[rSCAN] Li3H3ICl2Br3 (Cm) (remark: doubtful: it includes the strain energy of another functional's geometry): formation energy referenced to the Cm phases of LiHClBr and LiHIBr = 4.305 meV/atom